DFT results

* orthorhombic ordered Cs₂AuP₀.₅Sb₀.₅ (space group Amm2): r²SCAN volume per atom 39.0 Å³ per atom